First-principles data

HSE06 on r2SCAN geometries gives an O atom (bonded to 2 In and 1 Ga at 1.86 to 2.16 Å) in low-density amorphous InGaZnO4 (5.53 g/cm³) (defect-free, quenched sample 1) (remark: such values missed their lab check; a learned potential made the glass) a ¹⁷O C_Q of 5.51 MHz.